Calculated properties

sX-LDA predicts that a (010)-oriented surface of MgTiO3 (P-1, No. 2) (9.7 Å film) has an electron affinity χ of 3.82 eV.
r²SCAN+rVV10 predicts that the (001) surface of Sr2CrN3 (P-1) (18.1 Å film) has an electron affinity χ of 2.29 eV.